formula	space group	case	theory	remark	result
C-doped GaAs (F-43m, 6.9×10²⁰ cm⁻³, 3.12% of As sites substituted)	-	neutral dopants arranged periodically, fixed undoped r2SCAN cell, without spin-orbit interaction	LAK on r²SCAN geometries	the same calculation in HSE06 missed its lab check	computed bandgap shift of the undoped host with the same number of holes and a uniform compensating background 0.000 eV; increase in the absorption threshold energy on adding the same number of holes to the undoped host in jellium 0.414 eV; optical mass of the pristine host at the same hole density with compensating jellium 0.427 m0; unscreened plasma energy of the undoped host at the same hole concentration with a jellium background 1.49 eV
amorphous HfO2 with 6.7×10¹⁴ OH/cm²	-	hexanethiol adsorbed, slab cell with a surface area of 1.19 nm²	r²SCAN+rVV10	not checked against measurements; one patch of a glass that a learned potential made	energy of molecular adsorption, with negative values meaning bound -1.24 eV
Ta(NH2)F4* isomerization to Ta(HF)(NH)F3* on ε-TaN(10-11) (N termination)	-	-	rev-vdW-DF2	-	length of the breaking N-H bond in the transition state 1.94 Å; dTS(F-H), forming bond 0.96 Å; abs(ν_imag) at the TS, rigid slab 189 1/cm; net atomic Bader charges summed over the adsorbate in the transition state -1.05 e; ΔZPE‡ (forward) -0.11 eV
thermal ALD of Al3Sc on Al/Sc-terminated Al3Sc(111) from Sc(MeCp)3, then Al(CH3)3	-	doses: 10 Pa for 2 s then 100 Pa for 10 s, with 5 s purges	a mean-field microkinetic model on optB88-vdW//rev-vdW-DF2 (worse than guessing on published processes)	this model missed its lab check; growth from the precursor alone may be false; the precursor already loosens a ligand as it lands; the model has no sink for the precursor's carbon, so any that stays limits growth; no growth of Al3Sc, with solid C favoured; that may be false, as this functional puts deposition too far uphill	net Al atom uptake per ALD cycle at 200 °C 0.00 atoms/nm²; net Sc atom uptake per ALD cycle at 200 °C 0.00 atoms/nm²
4H-SiC	P63mc	B on Si's site next to a vacancy of C, 4H polytype, charge 0, spin 1/2, on the hexagonal site of C and the quasi-cubic site of Si, about Cs symmetry, nucleus: B with 3 C at 1.63 to 1.64 Å, part of the defect, 3.54 Å from the atom with the most spin	HSE06 hybrid DFT	-	e²qQ/h for ¹¹B 4.11 MHz; EFG asymmetry parameter η 0.02; spin-up minus spin-down electron count in the atom's Voronoi cell 0.003 electrons
EtCOOH adsorbed on bare NiSi(010), in the setting Pnma, whose b is the shortest axis	-	coverage 0.89 per nm², reacted: split into C3H5O (on Ni and Si) and OH (on Si), 1 C-O bond opened	r²SCAN+rVV10	not checked against measurements; the thin slab distorts; the surface is metastable, as it has a lower form; other products may be lower	reactive adsorption energy from the gas (negative if exothermic) -2.87 eV
gaseous acetylacetone (enol) (Hacac)	-	C atom (bonded to H and 2 C), isolated molecule	PBEsol ΔSCF on r²SCAN+rVV10 geometries	-	EB(C 1s) (E_vac = 0, calibrated to one experimental line) 290.24 eV; C 1s core-level shift with respect to C bound to 4 H atoms in gaseous CH4 -0.60 eV
nitrogen–osmium neutral-atom pair in isolation	-	ΔE = E_pair − ΣE_atom, lowest electronic state identified	scalar-relativistic ωB97M-V	not checked against measurements; lacks spin-orbit coupling, which matters here	interatomic potential at 0.8 Å 133.2 eV; interatomic potential at 0.9 Å 72.78 eV; interatomic potential at 1 Å 38.52 eV; interatomic potential at 1.1 Å 18.65 eV; interatomic potential at 1.2 Å 7.051 eV; interatomic potential at 1.3 Å 0.450 eV
decomposition of surface-bound SiCl2 to surface-bound SiCl and chlorine adatom on Ir(111)	-	-	harmonic transition-state theory on optB88-vdW//rev-vdW-DF2	the same calculation in rev-vdW-DF2 missed its lab check on barriers	log10 k_fwd (s⁻¹) at 200 °C 10.8; log10 k_fwd (s⁻¹) at 300 °C 11.1; log10 k_fwd (s⁻¹) at 400 °C 11.4; log10 of the reverse reaction rate per site in s⁻¹ at unit coverages and 300 °C 9.5; log10 γ at 300 °C, γ = reaction probability per gas-surface collision 0.0
clean W(110) surface	-	reaction Hf(NEtMe)4 → Hf(NEtMe)3* + NEtMe* (Hf(NEtMe)4 = tetrakis(ethylmethylamido)hafnium) at a full inhibitor layer of acetylacetone (enol) (bound by Hacac → C5H7O2* + ½ H2; 2.7 per nm²), slab cell with a surface area of 1.48 nm²	rev-vdW-DF2//r²SCAN+rVV10	not checked against measurements; from a constrained structure, not a true saddle	energy of the transition state with respect to the separated reactants 5.64 eV; activation energy Ea referenced to the adsorbed state 6.39 eV; shift of the transition-state energy by the inhibitor, inhibited less uninhibited surface, each at its best site 8.35 eV
AlSb	-	C at the Sb position	r²SCAN+rVV10	-	Bader charge of the C atom in charge state -1 -2.86 e
amorphous 1:3:2 indium-gallium-zinc oxide	-	Ga atom (with a share of the trapped electrons; neighbours O at 1.86, 1.89 and 1.90 Å; nearest metal Ga at 2.51 Å; 1.6 Å from the defect) at an O vacancy (charge 0; the missing O was bonded to 1 In and 2 Ga; nearest metals Ga at 1.5 Å, Ga at 1.6 Å, In at 2.7 Å, Zn at 3.3 Å and In at 3.5 Å)	r2SCAN meta-GGA	such values missed their lab check; a learned potential made the glass	⁷¹Ga quadrupole coupling C_Q (eQV_zz/h) -15.5 MHz; EFG asymmetry parameter η 0.44
otherwise H-covered Ge(110)	-	band of the bend of GeH bonded to three Ge (6 modes per cell) at the reacting site after the step H2S(g) → SH* + H* (at two bonded surface atoms (bare Ge and bare Ge)), 1.4 nm² cell	r²SCAN+rVV10	the product may have lower forms	intensity-weighted mean harmonic frequency 565 1/cm; harmonic frequency of the deuterated isotopologue (D replacing H) 403 1/cm
SiO2 (amorphous, dried, strained and exposed Si, free OH: 1.4/nm²)	-	O atom (bonded to C, and to Si of the surface) of intact adsorbed butanal, at a coverage of 0.69/nm²	r²SCAN ΔSCF on r²SCAN+rVV10 geometries	its lab check passed, but had no case like this; one small patch, and a learned potential made the glass; the surface is metastable, as it has a lower form; at best metastable, as a reacted form is lower; less sure, as electrons probably drifted into a level that the hole pulls down	EB(O 1s) (adsorbate-free surface E_vac = 0, calibrated to one experimental line) 540.57 eV; binding energy offset of the oxygen 1s photoemission peak from the substrate's own peak 2.40 eV; final-state (screening) contribution to the O 1s binding energy shift from the substrate line -0.25 eV
diamond cubic Si	Fd-3m	interstitial Ar, with the pure elements as reservoirs	r²SCAN with HSE06 band edges	a lower state may be missing; not checked against measurements	midgap formation energy 6.60 eV; stable charge state q at midgap EF 0.00 e
S occupying Si sites at the coincidence-lattice interface of tetragonal MoSi2(110) against N-terminated TiN(111)	-	1 solute per 0.71 nm², 4:9 surface unit cell match, twist angle 0.1°, TiN strain 0.9% and 0.6%	r2SCAN meta-GGA	not checked against measurements; an idealized interface, with no sites tried inside the TiN; the fracture surfaces are metastable	surface segregation energy of a substitutional solute from bulk MoSi2 onto the MoSi2 fracture surface (< 0 when bound) -4.05 eV
CCHCHC adsorbed on Al/Ir-terminated IrAl(110)	-	-	rev-vdW-DF2	this method missed its lab check	formation energy w.r.t. CH4(g) + H2(g) 5.12 eV
4H-SiC (P63mc) doped with arsenic to 3.0×10²¹ cm⁻³ (6.25% of the silicon sites)	-	periodic array of neutral dopants, site beside 4 C (quasi-cubic), at the undoped r2SCAN lattice, site symmetry 3m	r2SCAN meta-GGA	the same calculation in HSE06 missed its lab check; another form is close in energy, and other methods may prefer it	relative change in optical effective mass due to spin-orbit coupling for the undoped host with rigid bands at the same electron density 0.0 %
SiH2CH2CHCH2(ads) → SiHCH2CHCH2(ads) + H(ads) on CoSi2(110) with mixed Co/Si termination	-	-	harmonic transition-state theory on optB88-vdW//rev-vdW-DF2	the same calculation in rev-vdW-DF2 missed its lab check on barriers	log10 k_fwd (s⁻¹) at 200 °C 9.5; log10 k_fwd (s⁻¹) at 300 °C 10.2; log10 k_fwd (s⁻¹) at 400 °C 10.7
adsorbed SiI3 on the Si-terminated (011) facet of PtSi (axes chosen so that b < a < c)	-	-	rev-vdW-DF2	a pose with a barely broken bond is lower; some starts fell apart, so it may be short-lived	shortest adsorbate-surface Si-Si bond length 2.36 Å; longest I-Si bond length in the adsorbate 2.49 Å
clean Mo(110) surface	-	phenol adsorbed, slab cell with a surface area of 1.12 nm²	r²SCAN+rVV10	-	shortest distance from the molecule's C to the surface's Mo 2.20 Å; shortest distance from the molecule's O to the surface's Mo 2.39 Å; maximum C–C bond extension Δr/r0 in the molecule on adsorption 5 %; net Bader charge of the adsorbed molecule -1.02 e
CH3CH adsorbed on Si-terminated t-MoSi2(112)	-	-	rev-vdW-DF2	-	net QTAIM charge on the adsorbate -1.16 e; adsorbate-induced work function change, one adsorbate per 1.24 nm² -0.25 eV; highest harmonic wavenumber of the adsorbate 2988 1/cm
Y3AlC	Pm-3m	DFT-r2SCAN optimised crystal structure	r²SCAN+SOC + Boltzmann transport with a constant relaxation time	the same calculation in r2SCAN missed its lab check on Hall coefficients for a constant mean free path; its Fermi surface is small, so slight doping could change this greatly	ordinary RH at 295 K (low-field limit, negative if electron-like) -271 ×10⁻¹⁰ m³/C
bare TiN(100) surface versus an amorphous SiO2 surface with 4.1 OH per nm²	-	initial uptake of tricarbonyl(trimethylenemethane)ruthenium after the inhibitor CF3COOH (100 Pa; a layer with a one-molecule gap in each cell wherever it stays), precursor supplied at 10 Pa	transition-state theory on optB88-vdW//r²SCAN+rVV10 (no better than guessing on published processes)	r2SCAN+rVV10 missed its lab check on sticking probabilities; first steps on ideal surfaces, not a film's selectivity; one patch of a glass that a learned potential made; the limits are for a further step that takes 1 s or no time; the reference surface relaxed to a lower form; the slab has a lower form; this approach missed its lab check on selectivity; uptake on TiN(100) is rough	lower bound on log₁₀(r_TiN(100)/r_SiO2) at 150 °C -17.0; upper limit of the base-10 logarithm of the uptake rate on TiN(100) relative to SiO2 at 150 °C -6.2